{"formula": "(110)-oriented Au2Ni surface", "sg": "I4/mmm", "case": "4.0-Å-thick slab", "xc": "LDA", "electron work function [eV]": 5.45}
{"formula": "(11-20)-oriented CuPdSn2 surface", "sg": "P-3m1", "case": "8.2-Å-thick slab", "xc": "HSE06", "electron work function [eV]": 4.42}